formula; space group; system; method; remark; result
HfZr2PdNi3Sb4; Pm; -; r²SCAN; -; "shortest Hf–neighbor distance in the first coordination shell 2.710 Å; maximum first-shell Hf–neighbour separation r_max 3.311 Å"
TiZr₂HfTe₈; P2/m, monoclinic; -; r2SCAN+D3(BJ); -; "shortest Hf–neighbor distance in the first coordination shell 2.863 Å; maximum first-shell Hf–neighbour separation r_max 2.869 Å"
HfSiO4; I41/amd; +0.5% uniaxial strain along [001]; HSE06; doubtful: two programs disagree under PBEsol; shortest Hf–neighbor distance in the first coordination shell 2.106 Å
NiPtHf₂Si₄; Pm, monoclinic; -; r²SCAN; -; "shortest Hf–neighbor distance in the first coordination shell 2.673 Å; maximum first-shell Hf–neighbour separation r_max 3.593 Å"
Hf2Zr2Se7Te; Pm; -; HSE06+D3; -; "shortest Hf–neighbor distance in the first coordination shell 2.642 Å; maximum first-shell Hf–neighbour separation r_max 2.876 Å"
Hf₂Zr₂S₇Se; Cm, monoclinic; -; HSE06; -; "shortest Hf–neighbor distance in the first coordination shell 2.533 Å; maximum first-shell Hf–neighbour separation r_max 2.674 Å"
Hf₆CN₅; C2/m, monoclinic; -; GGA-PBEsol; -; "shortest Hf–neighbor distance in the first coordination shell 2.226 Å; maximum first-shell Hf–neighbour separation r_max 2.284 Å"
HfBaSb₂O₈; C2/m, monoclinic; -; HSE06; -; "shortest Hf–neighbor distance in the first coordination shell 2.021 Å; maximum first-shell Hf–neighbour separation r_max 2.085 Å"
HfSc₅N₅; C2/m, monoclinic; -; r²SCAN; -; "shortest Hf–neighbor distance in the first coordination shell 2.240 Å; maximum first-shell Hf–neighbour separation r_max 2.250 Å"
hafnium zirconate; I4₁/a, tetragonal; +1% biaxial strain parallel to (001); GGA-PBEsol; doubtful; "shortest Hf–neighbor distance in the first coordination shell 2.065 Å; maximum first-shell Hf–neighbour separation r_max 2.065 Å"
Hf₂Te; C2/m, monoclinic; -; r²SCAN; -; "shortest Hf–neighbor distance in the first coordination shell 2.900 Å; maximum first-shell Hf–neighbour separation r_max 3.752 Å"